DFT results

HgZn5S6 (space group Pm) | PBEsol | cell volume per atom: 20 Å³/atom
Li4MnCo3O8 (space group R-3m) | HSEsol | magnetization M: 0.1 μB per atom
ordered Sn0.5Ge0.5Se (space group Pmn2_1), +1.6% isotropic strain within the (010) plane | rev-vdW-DF2 | unit-cell edge length a: 4.097 Å | unit-cell parameter b: 11.20 Å | c: 4.524 Å | mass density: 5.590 g cm⁻³ | average nearest-neighbour interatomic distance: 2.684 Å | shortest Ge–neighbor distance in the first coordination shell: 2.582 Å
NaAgCl2 (space group P4/mmm) | HSE06@PBE | calculated band gap E_g: 2.8 eV
Bi3AlO6 (space group R3) | LDA (VWN) | hole effective mass m_h* harmonically averaged over directions: 1.617 m0
Ga2AlN2Sb (space group P3m1) | MACE-MPA-0 (machine-learned potential) | cell volume per atom: 17 Å³/atom
zinc oxide (ZnO), 2D form, biaxial in-plane strain ε = +3% | PBE+D3 | ionization energy: 4.5 eV
PtSSe (space group P-3m1) | PBE | calculated band gap E_g: 0.0 eV
HfZr3Cu2 (space group P2/m) | PET-OMat-S (machine-learned potential) | cell volume per atom: 19 Å³/atom
MnCoNi2 (space group Pmmm), [100] axis strained uniaxially by -1% | PBEsol | cell volume per atom: 11 Å³/atom
ordered In0.25Al0.75Sb (space group Amm2), [001] axis strained uniaxially by -1% | PBE | effective mass of electrons: 0.06 m0
HfMo3N4 (space group P2/m), -3% (001) biaxial strain, out-of-plane dimension fixed | PBE | N(E) within ~0.2 eV of E_F: 0.414 states/eV per atom | total energy per atom referenced to zero strain: 46.33 meV/atom | ⟨σ_∥⟩ (tension positive): -25.03 GPa